Simulation summary

bare (111) face of Pt, recoil ejection of Pt from the surface, 25° off-normal (outward) kick at a random open azimuth to the topmost Pt with 9 Pt-Pt bonds to the surface, 10.52 eV, one trajectory, 0.80 nm² cell, 0 K
functional: r²SCAN molecular dynamics
spin moment inside the atomic spheres of the platinum at 19.34 fs: 0.19 μ_B
spin moment inside the atomic spheres of the platinum at 37.03 fs: 0.22 μ_B
spin moment inside the atomic spheres of the platinum at 55.63 fs: 0.34 μ_B
spin moment inside the atomic spheres of the platinum at 75.39 fs: 0.48 μ_B
spin moment inside the atomic spheres of the platinum at 100.47 fs: 0.84 μ_B
spin moment inside the atomic spheres of the platinum at 128.18 fs: 1.01 μ_B